Computed values

the gas-phase dissociation ZnH(OtBu)⁺ → ZnH⁺ + OtBu; ωB97M-V//ωB97X-D3(BJ) (remark: not checked against measurements); E<sub>diss</sub> at 0 K: 2.73 eV
the gas-phase dissociation SiHCl⁺ → SiH⁺ + Cl; ωB97M-V//ωB97X-D3(BJ) (remark: not checked against measurements); E<sub>diss</sub> at 0 K: 3.11 eV